Calculated properties

PdHCl₆ [C2/m, monoclinic] by vdW-DF -> formation energy -0.47 eV per atom
C5H6N2O5 [P-1] by rVV10 -> formation energy -0.74 eV per atom